When Zn3Ga5 (R-3m, No. 166) is calculated with HSE06 (remark: doubtful: it includes the strain energy of another functional's geometry), the E_form is 0.06 eV atom⁻¹.
We ran r2SCAN+D3(BJ) on K2ThBr6 (P-31m) and found that its E_form is -2.18 eV atom⁻¹.
We ran vdW-DF2 on Ti3Fe (Immm, No. 71) and found that its E_form is -0.21 eV atom⁻¹.
We ran r²SCAN on Ti3Zn2Ga (P-3m1, No. 164) and found that its E_form is -0.32 eV atom⁻¹.